Calculated properties

With r²SCAN+rVV10, we obtain for the etch step (*O)2SiF2 + COF2(g) → (*O)SiF3 + *OCOF (COF2 breaking the Si-O back bond; once the site has reacted with 1 HF) on α-cristobalite SiO2(101) surface with a coverage of 4.9 F/nm² (cell area 1.63 nm²) a final-state length of the newly formed Si–F bond of 1.58 Å and a final-state length of the newly formed O–C bond of 1.33 Å.